Calculated properties

## Ruddlesden–Popper Sr₂FeO₃F, no spin
WC results
remark: doubtful
density of states within about 0.4 eV of the Fermi energy: 0.582 states/eV per atom

## MnFeCo₂Pt₂Ni₂ in P4/mmm, #123
PBEsol results
density of states within about 0.4 eV of the Fermi energy: 0.985 states/eV per atom
spin polarization near the Fermi level: -22.28 %
maximum atom-resolved spin moment: 3.272 Bohr magnetons

## Ag₉In₂Sn in P3̄m1, #164
SCAN results
density of states within about 0.4 eV of the Fermi energy: 0.286 states/eV per atom

## NbW₂MoSe₈ in Pmm2, #25, +2% uniaxial strain along [001], other dimensions held
LDA results
remark: doubtful: the average over energy may be far from the value at the Fermi level itself, and can even change the other way
density of states within about 0.4 eV of the Fermi energy: 0.269 states/eV per atom

## RhNi₅Cu₂Al₈ in Cmmm, #65
PBEsol results
density of states within about 0.4 eV of the Fermi energy: 0.364 states/eV per atom

## Ta2W2Ge3Si5 in Pm, +2.4% uniaxial strain along [001]
BLYP results
density of states within about 0.4 eV of the Fermi energy: 0.272 states/eV per atom

## V2TaNbO8 in C222, -1.5% biaxial strain in the (001) plane
PBE results
remark: doubtful
density of states within about 0.4 eV of the Fermi energy: 0.492 states/eV per atom
spin polarization near the Fermi level: 89.24 %

## PbSi₆C₇ in R3m, #160, -1.5% biaxial strain in the (0001) plane
RPBE results
density of states within about 0.4 eV of the Fermi energy: 0.039 states/eV per atom